| Crystal | Symmetry | Case | Theory | Result |
|---|---|---|---|---|
| SrIn4Ga3 | P4/mmm | Al-on-Ga substitution (5-fold site), substituted fraction x = 1/12 | HISS | mean density of states in a window of roughly ±0.4 eV centred on EF 0.273 states/eV per atom |
| Fe6GaAl | P4/mmm | Ni substituting for Fe (next to 4 Al and 8 Fe), 16.7% Ni | vdW-DF-C09 | mean density of states in a window of roughly ±0.4 eV centred on EF 0.751 states/eV per atom; degree of spin polarisation around EF -43.39 %; total magnetic moment per cell 11.73 μ_B; largest local magnetic moment (spin contribution) 2.307 μ_B |
| Sc8Se3S4 | C2/m | - | LDA | mean density of states in a window of roughly ±0.4 eV centred on EF 0.541 states/eV per atom |
| BaCu4P2 | P2/m | - | TASK | mean density of states in a window of roughly ±0.4 eV centred on EF 0.320 states/eV per atom |
| Ta3Nb4C2N5 | P3m1 | - | LDA | mean density of states in a window of roughly ±0.4 eV centred on EF 0.376 states/eV per atom |
| CaMg2Zn9 | C2/m | neutral antisite Ca on the Mg sublattice, cell size N_atoms = 36 | HSE | mean density of states in a window of roughly ±0.4 eV centred on EF 0.253 states/eV per atom |
| Pd2Si | P31m | Sb-on-Pd substitution (4-fold site), substituted fraction x = 1/18 | GGA-PBEsol | mean density of states in a window of roughly ±0.4 eV centred on EF 0.255 states/eV per atom |
| CoNi2Sn4 | R-3m | Al-on-Ni substitution, dopant: Al, 25% | revTPSS | mean density of states in a window of roughly ±0.4 eV centred on EF 0.542 states/eV per atom |